Calculated properties

Formula	Space group	Case	Functional	Remark	Result
GaAl2BAs4	#160	-	SCAN+rVV10	-	orientationally averaged effective hole mass (harmonic average) 0.171 m₀
Mg5CdPt4Au2	I4/mmm	at 5 GPa	r2SCAN+rVV10	-	computed VBM–CBM gap 0.00 eV
orthorhombic mercury oxide	-	-1% (001) biaxial strain	PBEsol+D3(BJ)	doubtful: it relaxed to a cell whose proportions differ from the given one's by over 8%	lowest zone-center optical phonon frequency (negative if imaginary) 43.52 cm⁻¹
Cs4TeSe	#123	-	PET-OMAD-S (machine-learned potential)	-	V/N 51.6 Å^3/atom
Ca2Br7Cl	#1	-	DFT-r2SCAN	-	V/N 31.3 Å^3/atom
Cu2MgSiSeSTe2	#8	-	DFT-PBEsol	-	bulk modulus B 61 GPa
LaRh2Zn3	#191	-1% strain applied along the [1-100] axis	HISS	-	average DOS within approximately ±0.2 eV of the Fermi level 0.487 states/eV per atom; strain energy 0.411 meV/atom; σ_uniaxial (tensile > 0) -0.719 GPa
NaGaPbO4	I-4	on the lattice of NaGaGeO4	DD-r2SCANH	-	computed direct band gap 4.048 eV
Co3Si	Pm-3m	+1.5% biaxial strain in the (111) plane, other dimensions held	HISS	without LO-TO splitting	maximum zone-center phonon frequency (no LO-TO splitting) 307 cm⁻¹
ZnInAsS	#160	-	DFT-PBEsol	without LO-TO splitting	maximum zone-center phonon frequency (no LO-TO splitting) 277 cm⁻¹
ZrTe2S6	#12	-2% (001) biaxial strain	HSE06+D3(BJ)	-	V/N 22.3 Å^3/atom
GaAl3SbAs3	R3m	-	SevenNet-l3i5 (machine-learned potential)	-	formation energy from the elements -0.38 eV per atom